First-principles data

[r²SCAN] H_O in a-InZnO (In:Zn = 1:5), charge 0, with H bonded to Zn at 1.75 Å, Zn at 1.87 Å, and 2.94 Å from the nearest O (remark: a learned potential made the glass): Bader charge of H = -0.46 e
[r²SCAN] interstitial H in non-crystalline In-Ga oxide of metal ratio In:Ga = 2:1, charge 0, with H bonded to In at 2.12 Å, and 1.87 Å from the nearest O (remark: a learned potential made the glass): Bader charge of H = -0.11 e
[r²SCAN] V_O containing one H in amorphous In_3Ga_2Zn_1O_x, charge 0, with H bonded to Zn at 1.74 Å, In at 1.94 Å, and 2.72 Å from the nearest O (remark: a learned potential made the glass): Bader charge of H = -0.44 e
[r²SCAN] one H substituting for O in amorphous InGaZnO₄, charge 0, with H bonded to Zn at 1.89 Å, In at 2.12 Å, In at 2.16 Å, In at 2.17 Å, and 2.60 Å from the nearest O (remark: a learned potential made the glass): Bader charge of H = -0.49 e